Calculated properties

| Compound | Space group | System | Functional | Remark | Result | experiment |
|---|---|---|---|---|---|---|
| LaIrP | I41md | - | MS2 | - | density of states within about 0.4 eV of the Fermi level 0.590 states/eV per atom | - |
| MgCdZn2O4 | Amm2 | Fe-on-Zn substitution, 25% Fe doping | PBE | doubtful: the moment doesn't fit the electron count, so bands are partly filled on this k-mesh | net spin moment of the cell 4.272 μB; largest spin moment on one atom 3.629 μB | - |
| Al4PAs3 | R3m | Si substituting for Al (site 1 of 4), under +3% of biaxial strain in the (0001) plane ({111} on the underlying cubic axes), 1 in 16 | LDA | doubtful: the moment doesn't fit the electron count, so bands are partly filled on this k-mesh | net spin moment of the cell 0.606 μB; largest spin moment on one atom 0.059 μB | - |
| TiGeN2O | Cc | - | PBEsol | - | mean electronic relative permittivity 4.914; long-wavelength refractive index (mean over directions) 2.217 | - |
| Nb2Cr2CN | P21/m | neutral Cr vacancy (next to 1 C), 24-atom cell, μ_i = μ_i(pure element) | r2SCAN+rVV10 | doubtful: it includes the strain energy of another functional's geometry | formation energy 3.26 eV | - |
| ScGaAl2O6 | R3 | neutral Al-on-Ga antisite defect, 40-atom cell, μ_i = μ_i(pure element) | LDA | doubtful: it includes the strain energy of another functional's geometry | formation energy -2.81 eV | - |
| Ge4H | - | sheet, with F for the outermost H | PBE | - | work function 7.05 eV | - |
| InBP2 | P-4m2 | - | revPBE | - | calculated band gap 0.19 eV | - |
| InGaAl4N6 | Cm | - | HSE06@PBE | - | calculated band gap 3.49 eV | - |
| Fe(001) surface | Fm-3m | 3.4 Å thin film | PBEsol | doubtful | density of states within about 0.2 eV of the Fermi level 2.555 states/eV per atom | - |
| HfO2(001) surface | Pbca | 5.1 Å thin film | PBE0@PBE | - | calculated band gap 5.71 eV | bulk HfO2 (monoclinic, P21/c): band gap = 5.8 eV |
| ilmenite CdSnO3 | R-3 | - | PBE | - | volume 13.6 Å³ per atom | - |
| NbMoN2(11-20) surface | P-6m2 | 4.3 Å thin film | PBEsol | - | work function 3.90 eV | - |
| CoCu | P-6m2 | - | PW91 | - | density of states within about 0.2 eV of the Fermi level 0.985 states/eV per atom; mean Fermi velocity 3.179 10⁵ m/s; spin polarisation near the Fermi level -64.69 %; largest spin moment on one atom 1.549 μB | - |
| SiC | P3m1 | neutral C vacancy (site 1 of 5), 40-atom cell | PBEsol | - | mean outward shift of the defect site's first shell of neighbours 0.029 Å; largest shift of a host atom 0.060 Å | - |
| rock-salt AgCl | Fm-3m | (001) surface, 22.2 Å film | PBE0@PBE | - | calculated smallest direct gap 4.581 eV | bulk AgCl (Fm-3m): smallest direct gap = 5.15 eV |